Calculated properties

BaCu$_6$SeTe$_6$ (space group P2), Bi$_\text{Te}$ defect (site 2 of 4), 1 in 12
functional: PBEsol
substitutional energy: 0.86 eV

RbUCuS$_3$ (rubidium uranium copper sulfide) (space group Cmcm), P$_\text{S}$ defect (5-fold site), 1 in 18
functional: LDA
remark: doubtful: it includes the strain energy of another functional's geometry
substitutional energy: 1.65 eV